Simulation summary

Q: What does r²SCAN give for As_Si at the coincidence-site-lattice interface between Si-terminated NiSi$_{2}$(111) and Ti-terminated TiN(111) (A = 0.88 nm² per solute, coincidence lattice of 7:12 surface meshes, azimuthal rotation 10.9°, TiN strained by -2.8% and -2.8%) (remark: not checked against measurements; an idealized interface, with no sites tried inside the TiN; the conductor would break within itself first)?
A: The energy of segregation to the TiN free surface created by fracture, from a substitutional site in bulk NiSi$_{2}$ (negative if exothermic) is -2.35 eV.